Calculated properties

Within HSE06-D3(BJ)//r²SCAN+rVV10, the reaction O-H* + B(NMe2)3 → O-B(NMe2)2* + HNMe2 (first ligand exchange) on hydroxylated α-cristobalite SiO2(101) (single silanols, 4.9 OH/nm²) (slab area 1.63 nm² per cell) (remark: not checked against measurements) is found to have an adsorption energy E_ads of the reactant (negative = exothermic) of -0.81 eV, a net energy change from isolated reactants to isolated products of -0.55 eV, an overall reaction energy at the most favourable site found (isolated reactants → isolated products) of -0.77 eV, a ΔE (separated reactants → adsorbed products, before desorption) of -0.69 eV and a desorption energy of the gaseous byproduct of 0.13 eV. The etch step (*Ge)3GeH + I(g) → (*Ge)3Ge• + HI(g) (I• taking H) on Ge(111) surface with each topmost Ge atom bonded to one H atom (supercell cross-section 1.25 nm²) was studied in HSE06-D3(BJ)//r²SCAN+rVV10 with a CCSD(T) cluster correction (remark: not checked against measurements; its electronic state is in doubt; without the halogen atom's spin-orbit coupling), where its adsorption energy E_ads before reaction (negative = exothermic) equals -0.42 eV. Within r²SCAN+rVV10, the reaction Si-H* + Cu(dmap)2 → Si-Cu(dmap)* + Hdmap (ligand exchange on a hydrogen-ended surface; dmap = 1-dimethylamino-2-propoxo) on H-terminated Si(100)-(2×1) with one H per dimer atom (periodic surface cell, 1.18 nm²) (remark: not checked against measurements) is found to have an E_ads before reaction (negative = bound) of -0.66 eV, an E(separated products) − E(separated reactants) of 0.42 eV, a reaction energy from separated reactants to separated products, best site found of 0.07 eV, a reaction energy ΔE, separated reactants → adsorbed products (before desorption) of -0.69 eV and a desorption energy E_des (gaseous product) of 1.11 eV.